Computed values

a-InGaZnO4 (low density, 4.75 g/cc), O atom (neighbours Ga at 1.80 Å (which has 4 O), Zn at 1.90 Å (4 O), Zn at 2.01 Å (4 O); 1.72 Å from the defect) at an O vacancy (charge +2; the missing O was bonded to 1 In, 1 Ga and 1 Zn; nearest metals Zn at 1.7 Å, In at 2.3 Å, Ga at 2.3 Å, Ga at 3.3 Å and Zn at 3.5 Å), broadened by 1 eV, energy scale aligned to the experimental peak of ZnO | r2SCAN with a full core hole (remark: not checked against measurements; a learned potential made the glass) | oxygen K-shell absorption cross-section σ at the spectrum's only peak 1.49 Mb